At the DFT-PBEsol level, F18 Nb2 Ta1 Zn3 (Immm) shows an energy of mixing from ZnNbF6 and ZnTaF6 in the Fm-3m structure of -6.523 meV/atom.